RPBE//rev-vdW-DF2 predicts that SiClCH3(ads) → CH3(ads) + SiCl(ads) on NiSi2(111) with Si termination (remark: not checked against measurements) has a ΔE_rxn (species adsorbed separately) of -0.15 eV.
r2SCAN+rVV10 predicts that the Mo(C6H6)2/β-Si3N4(0001) adsorption system with site densities of 6.0 per nm² for NH2 and 6.0 per nm² for NH (coverage 0.67 per nm², intact) (remark: not checked against measurements) has an adsorption energy, negative when adsorption is favourable of -0.61 eV.
RPBE on rescaled rev-vdW-DF2 geometries predicts that Ru in place of one N atom 0.8 Å below the N-terminated ε-TaN(10-11) surface (Ru relaxes off the site) (remark: the same calculation in rev-vdW-DF2 missed its lab check on pure metals) has a substitution energy (Ru taken from solid Ru, N returned to gaseous NH3 minus 3/2 H2) of 1.32 eV and a segregation energy relative to the equivalent site 4.8 Å below the surface (negative if this site is favored) of -4.75 eV.
DD-r2SCAN predicts that substitutional Sn on the As site (Sn_As) in ZB GaAs (in its lowest form at each charge) has a defect relaxation volume in charge state -1 at E_F = E_VBM of 12.7 Å^3, a relaxation volume ΔV_rel of the -1 charge state, Fermi energy at the conduction band edge of -5.5 Å^3, a dE_f/dε_∥ ((001) biaxial strain, tension positive, charge state -1, E_F = E_VBM) of -68 meV/% and a dE^f/dε under [110] uniaxial tension, charge state -1, E_F = E_V of -34 meV/%.
r2SCAN ΔSCF on r2SCAN+rVV10 geometries gives an F atom (bonded to C; one of 5 alike) of intact adsorbed hexafluoroacetylacetone (enol) on bare monoclinic ZrO2(-111) (coverage 0.75 per nm²) (remark: not checked against measurements; at best metastable, as a reacted form is lower) a core-level shift (CLS) of F 1s with respect to F bound to C and 1.34 Å from its heavy neighbour in the free hexafluoroacetylacetone molecule of -1.41 eV, an initial-state part of the F 1s shift (relative to F bonded to C in gaseous Hhfac, 1.34 Å from its heavy neighbour) of -0.29 eV and a final-state (screening) part of the F 1s shift (relative to F bonded to C in gaseous Hhfac, 1.34 Å from its heavy neighbour) of -1.12 eV.
HSE06 on r2SCAN geometries predicts that an In atom (with a share of the trapped electrons; neighbours O at 2.13, 2.23, 2.32 and 2.64 Å; nearest metal In at 2.88 Å; 2.04 Å from the defect) at an O vacancy holding one H (charge -1; as H on metal; the missing O was bonded to 4 In; nearest metals In at 2.0 Å, In at 2.1 Å, In at 2.2 Å, In at 2.8 Å and Ga at 3.3 Å) in amorphous InGaO_x (In/Ga = 1/2) (remark: such values missed their lab check, which had only other elements; a learned potential made the glass; metals trap two of the electrons, and in HSE06 such forms are almost never as stable as charge +1; the sign means little, as η is near 1) has a C_Q(¹¹⁵In) of 280 MHz and an EFG asymmetry parameter η of 0.91.
PBEsol ΔSCF on r2SCAN+rVV10 geometries gives an N atom (in H3N2; bonded to 2 H and N, and to Rh of the surface) of the adsorbed product of the step N2H4 → NHNH2* + H* (N2H4 dissociates at a bond to H) on bare Rh(111) surface (coverage 1.01 per nm²) (remark: not checked against measurements; the product may have lower forms) a N 1s core-level shift relative to N bonded to 2 H and one N in gas-phase N2H4 after adding the work function of the adsorbate-free surface of -0.16 eV.
ωB97M-V//ωB97X-D3(BJ) predicts that gaseous YBr3 (name: yttrium tribromide) has an energy change on structural relaxation of the cation after vertical ionization of -0.86 eV and an energy change on structural relaxation of the anion after vertical electron attachment of -0.13 eV.
ωB97M-V//r2SCAN+rVV10 gives the reaction B-O-H* + Hf(NMe2)4 → B-O-Hf(NMe2)3* + HNMe2 (next cycle's ligand exchange; following O-H* + BCl3 → O-BCl2* + HCl and then O-BCl2* + H2O → O-BCl(OH)* + HCl and then O-BCl(OH)* + H2O → O-B(OH)2* + HCl; the grafted B is bonded to one O of the surface) on α-cristobalite SiO2(101) with 4.9 single silanols per nm² (1.63 nm² cell) (remark: r2SCAN+rVV10 missed its lab check on barriers; a lower path may exist) an activation energy from the adsorbed state of 0.66 eV, a ΔE_TS with reactants at infinite separation as reference of -1.39 eV, a reverse barrier from the adsorbed products of 1.42 eV and a max(E_j − E_i) over all states i and later states j of the reaction path, including the desorbed state of 1.61 eV.
RPBE ΔSCF on r2SCAN+rVV10 geometries predicts that a Cl atom (in Cl3Hf; bonded to Hf, and to 2 Mo of the surface) of the adsorbed product of the step HfCl4 → HfCl3* + Cl* on O-covered Mo(110) (0.50 ML, threefold sites, 2×1) (coverage 0.89 per nm²) (remark: its lab check passed, but had no case like this; the product may have lower forms) has a Cl 2p3/2 binding energy (referenced to the Fermi level, calibrated to one measured line) of 198.82 eV.
r2SCAN on r2SCAN+rVV10 geometries gives Fe_Al at the 180° (11-20) domain wall in wurtzite AlN (the armchair inversion boundary, charge 0, one defect per 107 Å² of wall, wall moving held flat) (remark: not checked against measurements) a domain-wall step barrier through the defect, easier direction of 1.970 eV, a ΔE‡ of the domain-wall step through the defect, harder direction of 1.970 eV, a largest overall uphill energy for the domain wall to get past the defect, easier of the two directions of 2.135 eV, an overall DW propagation barrier across the defect site (harder direction) of 2.135 eV and a ΔE‡ for motion of the undefected domain wall, same area of wall of 2.048 eV.
HSE06 + one-dimensional multiphonon theory gives Ga on In's site in bixbyite In2O3 (Ia-3) (on the In site with 6 O neighbours at a mean 2.18 Å, net spin 1 μB at charge +1 and 0 μB at charge 0) (remark: the host also self-traps holes; from an extrapolated curve; such values missed their lab check badly, and real capture can be far faster) a hole capture cross-section σ_p at room temperature via direct multiphonon emission, defect charge q = 0 before capture of 5e-17 cm², a hole capture cross-section σ_p at 150 K via direct multiphonon emission, defect charge q = 0 before capture of 7.4e-18 cm², a hole capture cross-section σ_p at 450 K via direct multiphonon emission, defect charge q = 0 before capture of 1.2e-16 cm², a nonradiative hole capture coefficient at room temperature, direct multiphonon emission, for a centre initially in charge state 0 of 2.6e-10 cm³/s and a thermal activation energy of σ_p near 300 K, hole capture by the defect in charge state 0 of 0.06 eV.
PBEsol + Boltzmann transport with a constant relaxation time gives YZnGe (P63/mmc) (r2SCAN structure) (remark: the same calculation in r2SCAN missed its lab check on Hall coefficients for a constant mean free path; the mean Hall coefficient's sign depends on the scattering that is assumed) an ordinary Hall coefficient R_0 at 295 K in a weak field parallel to a (negative for electron-like carriers) of 1.96 ×10⁻¹⁰ m³/C, a weak-field ordinary Hall constant at 295 K for a c-axis field (positive if hole-like) of 5.36 ×10⁻¹⁰ m³/C and a direction-averaged ordinary low-field Hall coefficient R_H at 295 K (negative for electrons) of 3.09 ×10⁻¹⁰ m³/C.
DFT (LDA) gives polar orthorhombic Hf0.5Zr0.5O2 (space group Pca2_1) with 12.5% of the cations replaced by V and 6.25% of the anions replaced by N (stress-free, one quasi-random Hf14Zr14V4O60N4 cell) (remark: not checked against measurements) an average high-frequency dielectric constant ε_∞ of 5.79.
DFT (LDA) gives a parallel bilayer of InSe sliding from AbbA BccB to AbbA CaaC stacking (at -2% biaxial strain, sites lettered from the bottom, anions in capitals) (remark: the same calculation in r2SCAN+rVV10 missed its lab check) a shear soliton width (Frenkel-Kontorova model) of 3.54 nm.
HISS predicts that an O vacancy with added S near the interface of amorphous Al2O3 on amorphous InGaZnO4 (0.4 Å into the amorphous Al2O3 from interface 2) (remark: one site in one model; a metastable level in HSE06; the defect moves or rebonds away from this site; includes a wider rearrangement of the stack; its depth differs with its charge; the same calculation in HSE06 missed its lab check) has a thermodynamic transition level ε(+4/+3) relative to the valence band maximum of amorphous InGaZnO4 of 2.47 eV.